Relaxed structures from a DFT study of Ti(CH2)(CH3) adsorbed on Si/Ti-terminated C54-TiSi2(131) (axes a < b < c)

They can include metastable forms and reference structures, such as a clean host or a free molecule. Learned potentials proposed many of the starting structures, and made any amorphous part.

A slab (C2H5Si48Ti25), relaxed in rev-vdW-DF2 with the first 36 atoms held:
80
Lattice="11.2998 0 0 -0.3276 9.7828 0 0 0 25" pbc="T T F"
Ti 2.534 0.134 6.02
Si -0.004 1.211 6
Si 8.731 2.317 6.04
Ti 6.192 3.394 6.02
Si 3.653 4.472 6
Si 1.088 5.578 6.04
Ti 9.849 6.655 6.02
Si 7.311 7.733 6
Si 4.746 8.839 6.04
Si 6.667 0.95 6.575
Si 4.103 2.057 6.615
Ti 1.564 3.134 6.596
Si 10.325 4.211 6.575
Si 7.76 5.317 6.615
Ti 5.221 6.395 6.596
Si 2.682 7.472 6.575
Si 0.117 8.578 6.615
Ti 8.879 9.656 6.596
Si 4.083 0.167 8.302
Si 1.518 1.274 8.342
Ti 10.279 2.351 8.322
Si 7.74 3.428 8.302
Si 5.175 4.535 8.342
Ti 2.636 5.612 8.322
Si 0.098 6.689 8.302
Si 8.832 7.796 8.342
Ti 6.294 8.873 8.322
Si 8.189 1.013 8.918
Ti 5.651 2.09 8.898
Si 3.112 3.168 8.878
Si 0.547 4.274 8.918
Ti 9.308 5.351 8.898
Si 6.769 6.428 8.878
Si 4.204 7.535 8.918
Ti 1.666 8.612 8.898
Si 10.427 9.69 8.878
Si 0.516 2.385 10.621
Si 4.178 5.635 10.612
Si 1.634 6.752 10.636
Si 7.818 8.919 10.617
Si 5.59 0.256 10.686
Ti 3.049 1.323 10.673
Si 9.251 3.529 10.693
Ti 6.702 4.592 10.687
Ti 10.362 7.856 10.675
Ti 9.729 1.049 11.21
Si 7.224 2.144 11.173
Ti 2.087 4.292 11.218
Si 10.886 5.425 11.21
Ti 5.743 7.557 11.188
Si 3.239 8.652 11.186
Si 4.604 3.256 11.281
Si 8.268 6.531 11.286
Si 0.634 9.773 11.286
Ti 7.111 0.281 12.897
Si 4.671 1.272 12.883
Ti 10.791 3.549 12.889
Si 8.338 4.574 12.94
Ti 3.15 6.766 12.866
Si 0.707 7.784 12.871
Si 1.98 2.448 12.998
Si 5.623 5.733 12.974
Si 9.27 9.009 12.968
Ti 6.2 3.265 13.444
Si 11.188 1.105 13.54
Si 8.694 2.145 13.488
Si 3.621 4.294 13.497
Si 1.129 5.349 13.536
Si 7.231 7.581 13.463
Si 4.769 8.579 13.495
Ti 9.867 6.592 13.563
Ti 2.21 9.734 13.62
Ti -0.173 8.822 15.043
C 1.671 9.319 15.625
H 9.379 6.206 15.749
C 10.039 7.102 15.806
H 1.484 0.323 16.25
H 2.501 8.856 16.176
H 10.892 6.796 16.447
H 9.427 7.851 16.365

A slab (C2H5Si48Ti25), relaxed in rev-vdW-DF2 with the first 36 atoms held:
80
Lattice="11.2998 0 0 -0.3276 9.7828 0 0 0 25" pbc="T T F"
Ti 2.534 0.134 6.02
Si -0.004 1.211 6
Si 8.731 2.317 6.04
Ti 6.192 3.394 6.02
Si 3.653 4.472 6
Si 1.088 5.578 6.04
Ti 9.849 6.655 6.02
Si 7.311 7.733 6
Si 4.746 8.839 6.04
Si 6.667 0.95 6.575
Si 4.103 2.057 6.615
Ti 1.564 3.134 6.596
Si 10.325 4.211 6.575
Si 7.76 5.317 6.615
Ti 5.221 6.395 6.596
Si 2.682 7.472 6.575
Si 0.117 8.578 6.615
Ti 8.879 9.656 6.596
Si 4.083 0.167 8.302
Si 1.518 1.274 8.342
Ti 10.279 2.351 8.322
Si 7.74 3.428 8.302
Si 5.175 4.535 8.342
Ti 2.636 5.612 8.322
Si 0.098 6.689 8.302
Si 8.832 7.796 8.342
Ti 6.294 8.873 8.322
Si 8.189 1.013 8.918
Ti 5.651 2.09 8.898
Si 3.112 3.168 8.878
Si 0.547 4.274 8.918
Ti 9.308 5.351 8.898
Si 6.769 6.428 8.878
Si 4.204 7.535 8.918
Ti 1.666 8.612 8.898
Si 10.427 9.69 8.878
Si 0.512 2.384 10.617
Si 4.181 5.634 10.613
Si 1.637 6.749 10.633
Si 7.817 8.918 10.618
Si 5.584 0.259 10.689
Ti 3.046 1.329 10.672
Si 9.248 3.532 10.694
Ti 6.701 4.593 10.688
Ti 10.36 7.862 10.68
Ti 9.728 1.047 11.217
Si 7.226 2.145 11.172
Ti 2.093 4.285 11.193
Si 10.884 5.425 11.211
Ti 5.736 7.56 11.195
Si 3.23 8.661 11.187
Si 4.609 3.251 11.275
Si 8.265 6.529 11.279
Si 0.633 9.775 11.307
Ti 7.111 0.28 12.89
Si 4.665 1.261 12.901
Ti 10.791 3.548 12.887
Ti 3.155 6.766 12.858
Si 0.731 7.757 12.851
Si 1.973 2.46 12.991
Si 8.332 4.577 12.95
Si 5.634 5.733 12.991
Si 9.287 9.026 13.014
Ti 6.198 3.26 13.442
Si 8.69 2.145 13.479
Si 3.616 4.291 13.481
Si 1.169 5.305 13.538
Si 7.224 7.59 13.46
Si 4.762 8.59 13.513
Si 11.217 1.139 13.575
Ti 9.891 6.581 13.61
Ti 2.198 9.741 13.568
Ti -0.15 8.8 14.997
C 10.281 7.124 15.611
H 2.892 0.518 15.67
C 1.766 9.527 15.817
H 9.376 6.525 15.86
H -0.191 6.862 16.311
H 2.247 8.705 16.372
H 1.392 0.266 16.516

A slab (C2H5Si48Ti25), relaxed in rev-vdW-DF2 with the first 36 atoms held:
80
Lattice="11.2998 0 0 -0.3276 9.7828 0 0 0 25" pbc="T T F"
Ti 2.534 0.134 6.02
Si -0.004 1.211 6
Si 8.731 2.317 6.04
Ti 6.192 3.394 6.02
Si 3.653 4.472 6
Si 1.088 5.578 6.04
Ti 9.849 6.655 6.02
Si 7.311 7.733 6
Si 4.746 8.839 6.04
Si 6.667 0.95 6.575
Si 4.103 2.057 6.615
Ti 1.564 3.134 6.596
Si 10.325 4.211 6.575
Si 7.76 5.317 6.615
Ti 5.221 6.395 6.596
Si 2.682 7.472 6.575
Si 0.117 8.578 6.615
Ti 8.879 9.656 6.596
Si 4.083 0.167 8.302
Si 1.518 1.274 8.342
Ti 10.279 2.351 8.322
Si 7.74 3.428 8.302
Si 5.175 4.535 8.342
Ti 2.636 5.612 8.322
Si 0.098 6.689 8.302
Si 8.832 7.796 8.342
Ti 6.294 8.873 8.322
Si 8.189 1.013 8.918
Ti 5.651 2.09 8.898
Si 3.112 3.168 8.878
Si 0.547 4.274 8.918
Ti 9.308 5.351 8.898
Si 6.769 6.428 8.878
Si 4.204 7.535 8.918
Ti 1.666 8.612 8.898
Si 10.427 9.69 8.878
Si 0.533 2.371 10.618
Si 9.284 3.471 10.615
Ti 6.693 4.581 10.635
Si 4.173 5.646 10.62
Si 7.827 8.933 10.612
Si 5.588 0.26 10.691
Ti 3.057 1.327 10.68
Si 1.617 6.78 10.691
Ti 10.363 7.854 10.674
Si 7.205 2.145 11.206
Si 10.862 5.411 11.178
Si 8.24 6.568 11.242
Ti 5.742 7.58 11.216
Si 3.244 8.661 11.185
Ti 9.733 1.041 11.266
Si 4.609 3.263 11.336
Ti 2.079 4.299 11.256
Si 0.641 9.767 11.26
Si 8.266 4.573 12.639
Ti 7.134 0.244 12.874
Ti 10.79 3.496 12.869
Si 5.613 5.723 12.945
Ti 3.148 6.795 12.892
Si 4.703 1.295 12.976
Si 2.04 2.432 12.976
Si 0.653 7.805 13.004
Si 9.264 8.95 12.993
Si 0.06 0.98 13.45
Ti 9.813 6.434 13.436
Si 8.767 2.053 13.527
Si 1.062 5.438 13.469
Si 4.757 8.629 13.53
Ti 2.243 9.755 13.452
Ti 6.274 3.305 13.579
Si 3.628 4.337 13.557
Si 7.278 7.542 13.552
C 10.938 4.957 14.777
Ti 8.789 4.08 14.901
H 10.978 3.826 14.982
H 0.069 5.37 15.708
H 5.74 3.664 15.785
C 6.813 3.961 15.781
H 6.812 5.003 16.162
H 7.285 3.297 16.547

A slab (C2H5Si48Ti25), relaxed in rev-vdW-DF2 with the first 36 atoms held:
80
Lattice="11.2998 0 0 -0.3276 9.7828 0 0 0 25" pbc="T T F"
Ti 2.534 0.134 6.02
Si -0.004 1.211 6
Si 8.731 2.317 6.04
Ti 6.192 3.394 6.02
Si 3.653 4.472 6
Si 1.088 5.578 6.04
Ti 9.849 6.655 6.02
Si 7.311 7.733 6
Si 4.746 8.839 6.04
Si 6.667 0.95 6.575
Si 4.103 2.057 6.615
Ti 1.564 3.134 6.596
Si 10.325 4.211 6.575
Si 7.76 5.317 6.615
Ti 5.221 6.395 6.596
Si 2.682 7.472 6.575
Si 0.117 8.578 6.615
Ti 8.879 9.656 6.596
Si 4.083 0.167 8.302
Si 1.518 1.274 8.342
Ti 10.279 2.351 8.322
Si 7.74 3.428 8.302
Si 5.175 4.535 8.342
Ti 2.636 5.612 8.322
Si 0.098 6.689 8.302
Si 8.832 7.796 8.342
Ti 6.294 8.873 8.322
Si 8.189 1.013 8.918
Ti 5.651 2.09 8.898
Si 3.112 3.168 8.878
Si 0.547 4.274 8.918
Ti 9.308 5.351 8.898
Si 6.769 6.428 8.878
Si 4.204 7.535 8.918
Ti 1.666 8.612 8.898
Si 10.427 9.69 8.878
Si 0.525 2.366 10.618
Si 9.284 3.484 10.631
Si 4.172 5.652 10.63
Si 7.835 8.929 10.62
Si 5.595 0.268 10.695
Ti 3.051 1.324 10.671
Ti 6.698 4.595 10.662
Si 1.611 6.78 10.684
Ti 10.366 7.848 10.669
Si 7.22 2.155 11.216
Ti 2.088 4.296 11.188
Si 10.88 5.408 11.196
Ti 5.744 7.581 11.184
Si 3.245 8.665 11.178
Ti 9.732 1.04 11.283
Si 4.604 3.257 11.3
Si 8.263 6.552 11.278
Si 0.633 9.763 11.284
Si 8.317 4.543 12.701
Ti 7.147 0.264 12.894
Si 4.682 1.278 12.948
Ti 10.798 3.496 12.864
Ti 3.131 6.805 12.884
Si 0.673 7.752 12.945
Si 1.998 2.46 12.963
Si 5.593 5.751 12.956
Si 9.285 8.918 13.001
Ti 2.231 9.753 13.446
Si 0.055 0.989 13.462
Si 3.565 4.333 13.491
Si 1.112 5.317 13.509
Si 7.208 7.565 13.503
Si 4.764 8.625 13.527
Si 8.809 2.058 13.593
Ti 6.22 3.314 13.562
Ti 9.831 6.427 13.552
Ti 8.604 4.112 15.059
C 6.639 3.901 15.507
H 6.022 2.982 15.709
H 10.164 6.856 15.703
C 9.568 5.914 15.801
H 6.318 4.712 16.183
H 10.237 5.25 16.396
H 8.701 6.199 16.431

A slab (C2H5Si48Ti25), relaxed in rev-vdW-DF2 with the first 36 atoms held:
80
Lattice="11.2998 0 0 -0.3276 9.7828 0 0 0 25" pbc="T T F"
Ti 2.534 0.134 6.02
Si -0.004 1.211 6
Si 8.731 2.317 6.04
Ti 6.192 3.394 6.02
Si 3.653 4.472 6
Si 1.088 5.578 6.04
Ti 9.849 6.655 6.02
Si 7.311 7.733 6
Si 4.746 8.839 6.04
Si 6.667 0.95 6.575
Si 4.103 2.057 6.615
Ti 1.564 3.134 6.596
Si 10.325 4.211 6.575
Si 7.76 5.317 6.615
Ti 5.221 6.395 6.596
Si 2.682 7.472 6.575
Si 0.117 8.578 6.615
Ti 8.879 9.656 6.596
Si 4.083 0.167 8.302
Si 1.518 1.274 8.342
Ti 10.279 2.351 8.322
Si 7.74 3.428 8.302
Si 5.175 4.535 8.342
Ti 2.636 5.612 8.322
Si 0.098 6.689 8.302
Si 8.832 7.796 8.342
Ti 6.294 8.873 8.322
Si 8.189 1.013 8.918
Ti 5.651 2.09 8.898
Si 3.112 3.168 8.878
Si 0.547 4.274 8.918
Ti 9.308 5.351 8.898
Si 6.769 6.428 8.878
Si 4.204 7.535 8.918
Ti 1.666 8.612 8.898
Si 10.427 9.69 8.878
Si 5.625 0.221 10.632
Ti 3.058 1.318 10.645
Si 0.492 2.389 10.607
Si 4.178 5.644 10.623
Si 7.842 8.902 10.617
Si 9.233 3.526 10.687
Ti 6.704 4.591 10.672
Si 1.601 6.791 10.678
Ti 10.36 7.867 10.698
Ti 9.705 1.046 11.222
Si 7.206 2.138 11.195
Ti 2.084 4.324 11.183
Si 10.872 5.402 11.173
Ti 5.745 7.551 11.229
Si 3.256 8.662 11.182
Si 0.941 0.026 11.331
Si 4.614 3.246 11.282
Si 8.27 6.516 11.277
Si 4.711 1.219 12.85
Ti 7.144 0.227 12.863
Si 1.967 2.497 12.865
Ti 10.767 3.504 12.882
Si 8.302 4.532 12.924
Ti 3.143 6.793 12.884
Si 0.696 7.801 12.906
Si 5.641 5.714 13.022
Si 9.467 9.063 13.103
Ti 9.859 6.52 13.449
Ti 2.549 0.049 13.487
Si 8.68 2.097 13.473
Si 1.043 5.366 13.478
Si 7.32 7.548 13.459
Ti 6.126 3.189 13.602
Si 3.55 4.356 13.581
Si 4.785 8.604 13.584
Si 0.107 1.145 13.884
Ti 3.699 2.208 14.911
C 1.695 0.896 15.245
H 1.465 1.81 15.836
C 5.567 2.852 15.842
H 6.496 3.469 15.823
H 1.579 0.028 15.928
H 5.848 1.927 16.381
H 4.882 3.451 16.492
